reconstructed adsorbate-free β-Si₃N₄(0001), one impact of a neutral 5 eV H atom, normal impact, 0.1 Å off the highest Si site, straight-line path 0.10 Å from an Si 0.6 Å beneath the top and 1.66 Å from an N at the top, slab temperature 0 K / RPBE molecular dynamics (remark: not checked against measurements; one trajectory, not a mean) / number of substrate bonds left broken: 0.00
bare Ru(0001), one impact of a neutral 25 eV Ar atom, incident along the normal, on a line that passes 1.49 Å from Ru at the top and 1.54 Å from Ru at the top, slab at 0 K / r2SCAN molecular dynamics (remark: not checked against measurements; one trajectory, not a mean) / number of substrate bonds left broken: 0.00